Computed values

SrNi2Ir (R-3m) was studied in r2SCAN, where its spectral width of the hyperbolic regime equals 0.00 eV and its mean ε2 over 800–2500 nm (interband only, no Drude term) equals 28.

La2Pd4P3 (I-4m2) was studied in r2SCAN, where its Pd–P nearest-neighbor distance equals 2.34 Å and its La–P nearest-neighbor distance equals 3.14 Å.

Within r2SCAN, Y2Ni4ZnAs3 (P-4m2) (remark: metallic, and in good metals electrons carry most of the heat) is found to have a Pugh ratio (K/G) of 2.47, a longitudinal sound velocity of 5.29 km s⁻¹, a transverse acoustic velocity of 2.71 km s⁻¹, a mean sound velocity vm of 3.04 km s⁻¹, a Debye temperature of 362 K and a κph,min of 0.96 W/m-K.

Within r2SCAN, Ba2SiN2 (Cmce) is found to have a real part of the dielectric function at 633 nm of 5.5 and an imaginary part of the dielectric function at 633 nm of 2.8.